* tetragonal Eu4SrO5 [I4/m]: r²SCAN formation energy per atom -3.01 eV/atom
* trigonal Y2CH2 [P-3m1]: PBE elastic shear modulus 66 GPa, elastic modulus 161 GPa